Calculated properties

* cubic VFe2Ga [Fm-3m, No. 225]: PBEsol (remark: without LO-TO splitting) top optical phonon 305 cm⁻¹
* trigonal Ge5SnS5Te [P3m1, No. 156]: MACE-MPA-0 (machine-learned potential) (remark: doubtful: it relaxed to a cell whose proportions differ from the given one's by over 8%; without LO-TO splitting) top optical phonon 289 cm⁻¹
* triclinic GaB4As3PSb [P1, No. 1], uniaxial strain ∥ [100]: -2.4%: PBEsol (remark: without LO-TO splitting) top optical phonon 709 cm⁻¹
* tetragonal Si5GeSn4 [I-4m2, No. 119], pressure: 8 GPa: PBEsol (remark: without LO-TO splitting) top optical phonon 394 cm⁻¹